DFT results

Within r²SCAN, the point defect Si_{Zr} in m-zirconia is found to have a Bader charge on Si for defect charge state q = 0 of 3.28 e, a Bader charge on Si for defect charge state q = -1 of 2.51 e and a Bader charge on Si for defect charge state q = -2 of 1.90 e. Within r2SCAN+rVV10, a top Si atom (originally bonded to 3 O and 1 F) carrying 1 CH3 (the surface has 1 F fewer) on α-cristobalite SiO2(101) with 4.9 F atoms per nm² (1.63 nm² supercell) is found to have a Bader charge of the Si atom of 3.26 e, a total Bader charge of the ligands of -0.69 e, a Δz(Si), outward positive of 0.07 Å, a minimum bond length of the Si atom to the surface of 1.63 Å and a CN of Si to the surface (remaining bonds, excluding ligands) of 3. Within r2SCAN+rVV10, a top Si atom (originally bonded to 3 N and 1 F) carrying 1 hfac (the surface has 1 F fewer) on β-Si3N4(0001) with F and NH coverages of 6.0 and 6.0 nm⁻², respectively (1.50 nm² supercell) is found to have a Bader charge of the Si atom of 3.25 e, a total Bader charge of the ligands of -0.88 e, a Δz(Si), outward positive of 0.01 Å, a minimum bond length of the Si atom to the surface of 1.69 Å and a CN of Si to the surface (remaining bonds, excluding ligands) of 3. Within r²SCAN, the point defect Si_{i} in hawleyite (cadmium sulfide) is found to have a Bader charge on Si for defect charge state q = 0 of 0.77 e.